Simulation summary

| formula | system | theory | remark | Mo-O distance in the transition state (breaking bond) [Å] | magnitude of the transition state's imaginary frequency (rigid slab) [cm-1] | net Bader charge on the adsorbate in the transition state [e] | zero-point correction to the forward barrier [eV] |
|---|---|---|---|---|---|---|---|
| MoOCl<sub>4</sub>* → MoCl<sub>4</sub>* + O* on Mo(110) precovered with 10.7 NH/nm² | slab cell with a surface area of 1.12 nm² | rev-vdW-DF2 | the layer rearranges into a higher form than its reference, and a lower one may exist | 3.00 | 37 | -2.00 | -0.03 |